First-principles data

* U2W (space group I4/mmm), neutral U vacancy, 27-atom cell: DFT-HSE06 N(E) within ~0.4 eV of EF 1.375 states/eV per atom
* Mo4Ta5 (space group I4/mmm): MS0 (remark: doubtful: it includes the strain energy of another functional's geometry) ΔHf -0.16 eV/atom
* Ge4Si5C3 (space group P3m1), neutral C vacancy (site 2 of 3), 36-atom cell, from the pure elements: DFT-HSE06 (remark: doubtful: it includes the strain energy of another functional's geometry) formation energy 1.57 eV
* Ga2Al3PAs4 (space group Imm2): DFT-r2SCAN hole effective mass mh* harmonically averaged over directions 0.233 mₑ
* MgPd5Zn2 (space group I4/mmm), (100) surface, 4.1 Å film: r2SCAN+D3(BJ)+SOC (remark: doubtful: it includes the strain energy of another functional's geometry) surface energy 1.82 J/m2
* GdLiO2 (space group Pnma), (001) face, 7.9 Å thick film: HSEsol total magnetic moment per atom 1.75 μ_B/atom
* CdHgS3Zn (space group P3m1), neutral F in an interstitial position, supercell of 24 atoms: DFT-r2SCAN (remark: doubtful) net spin magnetisation per cell 0.481 Bohr magnetons, largest atomic spin magnetic moment 0.042 Bohr magnetons
* CsICl6 (space group R-3m): DFT-HSE06 theoretical bandgap energy 3.06 eV